DFT results

A vacancy of O in bixbyite In2O3 (Ia-3) (charge +1, spin 1/2, about C1 symmetry, nucleus: In with 6 O at 2.13 to 2.22 Å, 6.74 Å from the atom with the most spin) was studied in DD-PBE0 on HSE06 geometries (remark: probably depends on the cell's size; the isotropic part lacks core polarization), where its ¹¹⁵In isotropic hyperfine constant equals 168 MHz and its axial component of the ¹¹⁵In hyperfine tensor, (A∥ − a$_{iso}$)/2 equals 1.84 MHz. A Cr dopant on a Ga site (CrGa) in monoclinic InGaZnO$_4$ (IGZO) (P2/m) (Ga and Zn ordered in rows, charge +2, spin 1/2, about Cs symmetry, nucleus: In with 6 O at 2.14 to 2.40 Å, 3.61 Å from the atom with the most spin) was studied in HSE (remark: the isotropic part lacks core polarization), where its ¹¹⁵In isotropic hyperfine constant equals 14.9 MHz and its axial component of the ¹¹⁵In hyperfine tensor, (A∥ − a$_{iso}$)/2 equals 0.25 MHz.